{"formula": "rutile SnO₂", "sg": "P4₂/mnm", "case": "Sn-site Hg (Hg_Sn), charge +1, spin 1/2, about C2h symmetry, nucleus: Sn with 6 O at 2.04 to 2.13 Å, 3.88 Å from the atom with the most spin, mean of 2 alike", "xc": "PBEsol on HSE06 geometries", "remark": "the isotropic part lacks core polarization", "a_iso(¹¹⁹Sn) [MHz]": 15.3, "axial component b of the tin-119 hyperfine tensor (A∥ = A_iso + 2b) [MHz]": -0.81}